First-principles data

According to LDA, Hf2GeSi3N8 (Cm) (remark: doubtful: the cell and its end members may not have kept one structure) has a mixing energy relative to Ge₃Si₃N₈ and Hf₃Si₃N₈ in the Imm2 structure of 68.93 meV/atom.